We ran r²SCAN + SOC on p-type conduction in M'-type terbium tantalate and found that its highest power factor over relaxation time (300 K) is 6.9 ×10¹⁰ W/(m K² s), its highest power factor over relaxation time (600 K) is 22 ×10¹⁰ W/(m K² s) and its highest power factor over relaxation time (900 K) is 33 ×10¹⁰ W/(m K² s). We ran HSE06 + SOC on holes in α-As2Te3 (space group C2/m) and found that its highest power factor over relaxation time (with a coefficient of at least 100 microvolt per K, 300 K) is 8.6 ×10¹⁰ W/(m K² s). When p-type conduction in Al1 O6 Sc1 Y2 (space group P2$_{1}$/c) is calculated with HSE06 + SOC, the highest power factor over relaxation time (300 K) is 9.6 ×10¹⁰ W/(m K² s), the highest power factor over relaxation time (600 K) is 22 ×10¹⁰ W/(m K² s) and the highest power factor over relaxation time (900 K) is 28 ×10¹⁰ W/(m K² s). We ran HSE06 + SOC on p-type conduction in Ge2 O7 Sc1 Y1 (space group C2) and found that its highest power factor over relaxation time (300 K) is 10 ×10¹⁰ W/(m K² s), its highest power factor over relaxation time (600 K) is 18 ×10¹⁰ W/(m K² s) and its highest power factor over relaxation time (900 K) is 21 ×10¹⁰ W/(m K² s).